Simulation summary

arsenic triselenide in P-3m1, no. 164, +2.4% (0001) biaxial strain by optB86b-vdW → calculated minimum direct band gap 0.244 eV [experiment: unstrained As2Se3 (phase not stated): smallest direct gap 2.0 eV (single crystal, 300 K, optical absorption)]
Ga2Al2S2TeSe3 in P1, no. 1 by PBEsol+D3 → average volume per atom 23.9 Å3/atom
BaSrScAsO6 in F-43m, no. 216 by QSGW → calculated minimum direct band gap 6.781 eV
Ta2WMoP4 in P-6m2, no. 187 by DFT-PBEsol (remark: without LO-TO splitting) → highest optical phonon frequency at Γ 437 cm^-1